When ZnS in F-43m (in shear on (111) along [11-2], other stresses relaxed) is calculated with r2SCAN, the length of the most stretched Zn–S bond at 17.5% shear strain is 2.358 Å, the length of the most stretched Zn–S bond at 21% shear strain is 2.365 Å, the length of the most stretched Zn–S bond at 24.5% shear strain is 2.372 Å, the length of the most stretched Zn–S bond at 28% shear strain is 2.380 Å, the length of the most stretched Zn–S bond at 31.5% shear strain is 2.388 Å and the length of the most stretched Zn–S bond at 35% shear strain is 2.398 Å.